Simulation summary

Task: estimate the r2SCAN meta-GGA result for an O atom (bonded to 3 Ga; 3.04 Å from the defect) at an O vacancy with two H 2.7 and 4.2 Å away (charge +2; as one H on metal and a hydroxyl; the missing O was bonded to 3 Ga; the metals nearest to the vacant site are Ga at 2.0 Å, Ga at 2.1 Å, Ga at 2.4 Å, Ga at 2.8 Å and Ga at 3.4 Å) in gallium zinc oxide (amorphous, 5 Ga per 1 Zn) (remark: not checked against measurements; a learned potential made the glass; without the cell's charged background, about 0.2 eV higher per unit of positive charge; with the core hole its sign may differ).
Answer: O 1s binding energy shift in the initial-state approximation, relative to the O mean in the pristine film 0.69 eV and O 1s BE shift (initial state only, same atom, defective minus pristine) 0.42 eV

Q: What does r2SCAN meta-GGA give for an O atom (bonded to 2 In and 2 Zn; 3.71 Å from the defect) at an O vacancy (charge +2; the missing O was bonded to 2 In and 2 Zn; nearest metals Zn at 1.7 Å, In at 2.2 Å, In at 2.3 Å, Zn at 2.9 Å and Zn at 3.2 Å) in indium zinc oxide (amorphous, 1 In per 2 Zn) (remark: not checked against measurements; a learned potential made the glass; without the cell's charged background, about 0.2 eV higher per unit of positive charge; with the core hole its sign may differ)?
A: The O 1s binding energy shift in the initial-state approximation, relative to the O mean in the pristine film is 0.53 eV and the O 1s BE shift (initial state only, same atom, defective minus pristine) is -0.06 eV.

Task: estimate the r2SCAN meta-GGA result for an O atom (bonded to 1 In and 2 Zn; 3.13 Å from the defect) at an O vacancy holding one H (charge -1; as H on metal; the missing O was bonded to 2 In, 1 Ga and 1 Zn; nearest metals In at 1.7 Å, Ga at 1.8 Å, Zn at 2.3 Å, In at 2.5 Å and Zn at 3.8 Å) in amorphous In-Ga-Zn oxide (In:Ga:Zn = 4:1:1) (remark: not checked against measurements; a learned potential made the glass; metals trap two of the electrons, and in HSE06 such forms are almost never as stable as charge +1; without the cell's charged background, about 0.2 eV higher per unit of positive charge; with the core hole its sign may differ).
Answer: O 1s binding energy shift in the initial-state approximation, relative to the O mean in the pristine film -0.55 eV and O 1s BE shift (initial state only, same atom, defective minus pristine) 0.09 eV

Q: What does r2SCAN meta-GGA give for an O atom (bonded to 3 In; 2.59 Å from the defect) at interstitial H (charge -1; as H on metal; nearest metals In at 1.9 Å, In at 1.9 Å, Zn at 2.3 Å, In at 2.7 Å and Ga at 3.3 Å) in amorphous In-Ga-Zn oxide (In:Ga:Zn = 3:2:1) (remark: not checked against measurements; a learned potential made the glass; usually not the lowest form at this charge; without the cell's charged background, about 0.2 eV higher per unit of positive charge; with the core hole its sign may differ)?
A: The O 1s binding energy shift in the initial-state approximation, relative to the O mean in the pristine film is -0.40 eV and the O 1s BE shift (initial state only, same atom, defective minus pristine) is -0.07 eV.

Q: What does r2SCAN meta-GGA give for an O atom (bonded to 2 In and 2 Zn; 3.24 Å from the defect) at an O vacancy (charge 0; the missing O was bonded to 2 In and 2 Zn; nearest metals In at 1.4 Å, Zn at 1.7 Å, In at 2.6 Å, Zn at 2.7 Å and Zn at 3.0 Å) in indium zinc oxide (amorphous, 1 In per 1 Zn) (remark: not checked against measurements; a learned potential made the glass; it may ionize in a larger cell; with the core hole its sign may differ)?
A: The O 1s binding energy shift in the initial-state approximation, relative to the O mean in the pristine film is 0.32 eV and the O 1s BE shift (initial state only, same atom, defective minus pristine) is -0.06 eV.

Q: What does r2SCAN meta-GGA give for an O atom (neighbours In at 2.16 Å (which has 6 O), In at 2.19 Å (6 O), In at 2.19 Å (4 O), In at 2.35 Å (6 O); 2.59 Å from the defect) at interstitial H (charge -1; as H on metal; nearest metals In at 1.9 Å, In at 2.7 Å, In at 2.9 Å, In at 3.1 Å and In at 3.2 Å) in amorphous In2O3 (remark: not checked against measurements; a learned potential made the glass; usually not the lowest form at this charge; without the cell's charged background, about 0.2 eV higher per unit of positive charge; with the core hole its sign may differ)?
A: The O 1s binding energy shift in the initial-state approximation, relative to the O mean in the pristine film is 0.12 eV and the O 1s BE shift (initial state only, same atom, defective minus pristine) is -0.29 eV.

Task: estimate the r2SCAN meta-GGA result for an O atom (bonded to 3 In and 1 Zn; 2.70 Å from the defect) at an O vacancy with one H 2.3 Å away (charge -1; as H on metal; the missing O was bonded to 3 In and 1 Ga; the metals nearest to the vacant site are Ga at 1.8 Å, In at 2.1 Å, In at 2.3 Å, In at 2.7 Å and Zn at 3.0 Å) in amorphous InGaZnO_x (In/Ga/Zn molar ratio 3/1/2) (remark: not checked against measurements; a learned potential made the glass; the structure isn't a minimum in HSE06; it may ionize in a larger cell; metals trap two of the electrons, and in HSE06 such forms are almost never as stable as charge +1; without the cell's charged background, about 0.2 eV higher per unit of positive charge; with the core hole its sign may differ).
Answer: O 1s binding energy shift in the initial-state approximation, relative to the O mean in the pristine film -0.15 eV and O 1s BE shift (initial state only, same atom, defective minus pristine) -0.12 eV

Task: estimate the r2SCAN meta-GGA result for an O atom (bonded to 1 In and 3 Zn; 3.79 Å from the defect) at interstitial H (charge -1; as H on metal; nearest metals Zn at 1.6 Å, Zn at 1.8 Å, Zn at 2.6 Å, Ga at 2.9 Å and Ga at 3.4 Å) in amorphous InGaZnO_x (In/Ga/Zn molar ratio 1/3/6) (remark: not checked against measurements; a learned potential made the glass; usually not the lowest form at this charge; includes a lasting rearrangement of the glass; without the cell's charged background, about 0.2 eV higher per unit of positive charge; with the core hole its sign may differ).
Answer: O 1s binding energy shift in the initial-state approximation, relative to the O mean in the pristine film -0.58 eV and O 1s BE shift (initial state only, same atom, defective minus pristine) 0.01 eV

Q: What does r2SCAN meta-GGA give for an O atom (bonded to 2 Ga and 1 Zn; 3.60 Å from the defect) at an O vacancy (charge +2; the missing O was bonded to 2 Ga and 1 Zn; nearest metals Zn at 2.2 Å, Ga at 2.9 Å, Ga at 3.4 Å, Ga at 3.4 Å and Zn at 3.4 Å) in gallium zinc oxide (amorphous, 2 Ga per 1 Zn) (remark: not checked against measurements; a learned potential made the glass; includes a lasting rearrangement of the glass; without the cell's charged background, about 0.2 eV higher per unit of positive charge; with the core hole its sign may differ)?
A: The O 1s binding energy shift in the initial-state approximation, relative to the O mean in the pristine film is 0.16 eV and the O 1s BE shift (initial state only, same atom, defective minus pristine) is -0.19 eV.

Task: estimate the r2SCAN meta-GGA result for an O atom (bonded to 1 In and 3 Zn; 3.95 Å from the defect) at interstitial H (charge -1; as a hydroxyl; nearest metals Zn at 2.3 Å, Zn at 2.5 Å, Zn at 2.7 Å, In at 2.7 Å and In at 2.7 Å) in amorphous In-Zn oxide (In:Zn = 1:3) (remark: not checked against measurements; a learned potential made the glass; it may ionize in a larger cell; metals trap two of the electrons, and in HSE06 such forms are almost never as stable as charge +1; without the cell's charged background, about 0.2 eV higher per unit of positive charge; with the core hole its sign may differ).
Answer: O 1s binding energy shift in the initial-state approximation, relative to the O mean in the pristine film 0.18 eV and O 1s BE shift (initial state only, same atom, defective minus pristine) -0.15 eV

Q: What does r2SCAN meta-GGA give for an O atom (bonded to 2 In and 1 Zn; 1.54 Å from the defect) at interstitial H (charge -1; as a hydroxyl; nearest metals In at 2.6 Å, In at 2.6 Å, In at 2.7 Å, In at 2.8 Å and In at 3.1 Å) in amorphous InGaZnO_x (In/Ga/Zn molar ratio 10/1/1) (remark: not checked against measurements; a learned potential made the glass; it may ionize in a larger cell; metals trap two of the electrons, and in HSE06 such forms are almost never as stable as charge +1; without the cell's charged background, about 0.2 eV higher per unit of positive charge; with the core hole its sign may differ)?
A: The O 1s binding energy shift in the initial-state approximation, relative to the O mean in the pristine film is -0.09 eV and the O 1s BE shift (initial state only, same atom, defective minus pristine) is 0.40 eV.

Q: What does r2SCAN meta-GGA give for an O atom (bonded to 1 In and 2 Ga; 2.88 Å from the defect) at an O vacancy (charge 0; the missing O was bonded to 3 Ga; nearest metals Ga at 2.2 Å, Ga at 2.3 Å, Ga at 2.3 Å, Zn at 2.8 Å and Ga at 3.1 Å) in amorphous In-Ga-Zn oxide (In:Ga:Zn = 1:4:1) (remark: not checked against measurements; a learned potential made the glass; includes a lasting rearrangement of the glass; with the core hole its sign may differ)?
A: The O 1s binding energy shift in the initial-state approximation, relative to the O mean in the pristine film is 0.10 eV and the O 1s BE shift (initial state only, same atom, defective minus pristine) is -0.25 eV.

Q: What does r2SCAN meta-GGA give for an O atom (bonded to 1 Ga and 3 Zn; 3.75 Å from the defect) at an O vacancy (charge 0; the missing O was bonded to 1 Ga and 3 Zn; nearest metals Zn at 1.4 Å, Zn at 1.8 Å, Zn at 2.1 Å, Ga at 2.2 Å and Ga at 3.5 Å) in amorphous Ga-Zn oxide (Ga:Zn = 1:1) (remark: not checked against measurements; a learned potential made the glass; with the core hole its sign may differ)?
A: The O 1s binding energy shift in the initial-state approximation, relative to the O mean in the pristine film is 0.23 eV and the O 1s BE shift (initial state only, same atom, defective minus pristine) is -0.12 eV.

Q: What does r2SCAN meta-GGA give for an O atom (bonded to 1 In, 1 Ga and 2 Zn; 3.37 Å from the defect) at an O vacancy (charge +2; the missing O was bonded to 1 In, 1 Ga and 1 Zn; nearest metals Zn at 2.3 Å, In at 2.4 Å, Ga at 2.6 Å, In at 3.0 Å and In at 3.2 Å) in amorphous InGaZnO_x (In/Ga/Zn molar ratio 2/3/1) (remark: not checked against measurements; a learned potential made the glass; includes a lasting rearrangement of the glass; without the cell's charged background, about 0.2 eV higher per unit of positive charge; with the core hole its sign may differ)?
A: The O 1s binding energy shift in the initial-state approximation, relative to the O mean in the pristine film is 0.30 eV and the O 1s BE shift (initial state only, same atom, defective minus pristine) is 0.41 eV.

Q: What does r2SCAN meta-GGA give for an O atom (bonded to 2 In and 2 Zn; 2.65 Å from the defect) at interstitial H (charge -1; as a hydroxyl; nearest metals In at 2.7 Å, Zn at 2.7 Å, Ga at 2.8 Å, Zn at 2.8 Å and Zn at 3.3 Å) in amorphous InGaZnO_x (In/Ga/Zn molar ratio 5/1/6) (remark: not checked against measurements; a learned potential made the glass; it may ionize in a larger cell; metals trap two of the electrons, and in HSE06 such forms are almost never as stable as charge +1; without the cell's charged background, about 0.2 eV higher per unit of positive charge; with the core hole its sign may differ)?
A: The O 1s binding energy shift in the initial-state approximation, relative to the O mean in the pristine film is -0.28 eV and the O 1s BE shift (initial state only, same atom, defective minus pristine) is 0.06 eV.

Q: What does r2SCAN meta-GGA give for an O atom (bonded to 3 In and 1 Zn; to 2 In and 2 Zn without the defect; 2.92 Å from the defect) at an O vacancy with one H 4.2 Å away (charge -1; as H on metal; the missing O was bonded to 2 In, 1 Ga and 1 Zn; the metals nearest to the vacant site are In at 1.6 Å, In at 2.0 Å, Zn at 2.2 Å, Ga at 3.3 Å and Ga at 3.4 Å) in amorphous InGaZnO4 (remark: not checked against measurements; a learned potential made the glass; metals trap two of the electrons, and in HSE06 such forms are almost never as stable as charge +1; without the cell's charged background, about 0.2 eV higher per unit of positive charge; with the core hole its sign may differ)?
A: The O 1s binding energy shift in the initial-state approximation, relative to the O mean in the pristine film is -0.16 eV and the O 1s BE shift (initial state only, same atom, defective minus pristine) is 0.35 eV.

Q: What does r2SCAN meta-GGA give for an O atom (bonded to 1 Ga and 3 Zn; 3.99 Å from the defect) at interstitial H (charge -1; as H on metal; nearest metals Zn at 1.7 Å, Ga at 1.7 Å, Zn at 2.7 Å, Zn at 3.0 Å and Zn at 3.1 Å) in gallium zinc oxide (amorphous, 1 Ga per 2 Zn) (remark: not checked against measurements; a learned potential made the glass; usually not the lowest form at this charge; without the cell's charged background, about 0.2 eV higher per unit of positive charge; with the core hole its sign may differ)?
A: The O 1s binding energy shift in the initial-state approximation, relative to the O mean in the pristine film is 0.24 eV and the O 1s BE shift (initial state only, same atom, defective minus pristine) is 0.18 eV.

Task: estimate the r2SCAN meta-GGA result for an O atom (bonded to 3 In and 1 Zn; 3.33 Å from the defect) at an O vacancy (charge +2; the missing O was bonded to 2 In and 2 Zn; nearest metals In at 2.1 Å, Zn at 2.4 Å, In at 2.6 Å, Zn at 2.8 Å and Zn at 2.8 Å) in amorphous In-Ga-Zn oxide (In:Ga:Zn = 5:1:3) (remark: not checked against measurements; a learned potential made the glass; includes a lasting rearrangement of the glass; without the cell's charged background, about 0.2 eV higher per unit of positive charge; with the core hole its sign may differ).
Answer: O 1s binding energy shift in the initial-state approximation, relative to the O mean in the pristine film 0.26 eV and O 1s BE shift (initial state only, same atom, defective minus pristine) -0.03 eV

Q: What does r2SCAN meta-GGA give for an O atom (bonded to 1 In and 2 Ga; 3.33 Å from the defect) at an O vacancy (charge 0; the missing O was bonded to 2 In and 1 Ga; nearest metals Ga at 1.6 Å, In at 2.0 Å, In at 2.3 Å, In at 3.6 Å and In at 3.7 Å) in indium gallium oxide (amorphous, 1 In per 1 Ga) (remark: not checked against measurements; a learned potential made the glass; with the core hole its sign may differ)?
A: The O 1s binding energy shift in the initial-state approximation, relative to the O mean in the pristine film is -0.04 eV and the O 1s BE shift (initial state only, same atom, defective minus pristine) is 0.01 eV.

Task: estimate the r2SCAN meta-GGA result for an O atom (bonded to 1 In and 2 Ga; 2.98 Å from the defect) at an O vacancy with one H 3.9 Å away (charge -1; as H on metal; the missing O was bonded to 1 Ga and 3 Zn; the metals nearest to the vacant site are Ga at 1.6 Å, Zn at 1.6 Å, Ga at 2.0 Å, Ga at 3.2 Å and Ga at 3.3 Å) in amorphous In-Ga-Zn oxide (In:Ga:Zn = 1:3:2) (remark: not checked against measurements; a learned potential made the glass; it may ionize in a larger cell; metals trap two of the electrons, and in HSE06 such forms are almost never as stable as charge +1; without the cell's charged background, about 0.2 eV higher per unit of positive charge; with the core hole its sign may differ).
Answer: O 1s binding energy shift in the initial-state approximation, relative to the O mean in the pristine film 0.12 eV and O 1s BE shift (initial state only, same atom, defective minus pristine) 0.11 eV

Task: estimate the r2SCAN meta-GGA result for an O atom (bonded to 2 In and 1 Zn; 1.79 Å from the defect) at interstitial H (charge -1; as a hydroxyl; nearest metals Zn at 2.1 Å, Zn at 2.4 Å, In at 2.7 Å, In at 2.8 Å and In at 2.9 Å) in indium zinc oxide (amorphous, 2 In per 1 Zn) (remark: not checked against measurements; a learned potential made the glass; it may ionize in a larger cell; metals trap two of the electrons, and in HSE06 such forms are almost never as stable as charge +1; without the cell's charged background, about 0.2 eV higher per unit of positive charge; with the core hole its sign may differ).
Answer: O 1s binding energy shift in the initial-state approximation, relative to the O mean in the pristine film 0.29 eV and O 1s BE shift (initial state only, same atom, defective minus pristine) 0.13 eV

Task: estimate the r2SCAN meta-GGA result for an O atom (bonded to 3 Ga; 2.87 Å from the defect) at interstitial H (charge -1; as H on metal; nearest metals Ga at 1.6 Å, In at 2.3 Å, Ga at 3.0 Å, In at 3.1 Å and Ga at 3.2 Å) in indium gallium oxide (amorphous, 1 In per 5 Ga) (remark: not checked against measurements; a learned potential made the glass; usually not the lowest form at this charge; without the cell's charged background, about 0.2 eV higher per unit of positive charge; with the core hole its sign may differ).
Answer: O 1s binding energy shift in the initial-state approximation, relative to the O mean in the pristine film -0.26 eV and O 1s BE shift (initial state only, same atom, defective minus pristine) 0.01 eV

Q: What does r2SCAN meta-GGA give for an O atom (bonded to 4 Ga; 3.67 Å from the defect) at interstitial H (charge -1; as a hydroxyl; nearest metals Ga at 2.4 Å, Ga at 2.5 Å, Ga at 2.7 Å, Ga at 3.3 Å and Ga at 3.3 Å) in amorphous Ga2O3 (remark: not checked against measurements; a learned potential made the glass; metals trap two of the electrons; includes a lasting rearrangement of the glass; without the cell's charged background, about 0.2 eV higher per unit of positive charge; with the core hole its sign may differ)?
A: The O 1s binding energy shift in the initial-state approximation, relative to the O mean in the pristine film is 0.07 eV and the O 1s BE shift (initial state only, same atom, defective minus pristine) is -0.23 eV.

Q: What does r2SCAN meta-GGA give for an O atom (bonded to 1 In and 3 Zn; 3.34 Å from the defect) at interstitial H (charge +1; as a hydroxyl; nearest metals Zn at 2.5 Å, Zn at 2.6 Å, In at 2.8 Å, In at 2.8 Å and In at 3.2 Å) in amorphous InGaZnO_x (In/Ga/Zn molar ratio 2/1/2) (remark: not checked against measurements; a learned potential made the glass; includes a lasting rearrangement of the glass; without the cell's charged background, about 0.2 eV higher per unit of positive charge; with the core hole its sign may differ)?
A: The O 1s binding energy shift in the initial-state approximation, relative to the O mean in the pristine film is 0.17 eV and the O 1s BE shift (initial state only, same atom, defective minus pristine) is -0.01 eV.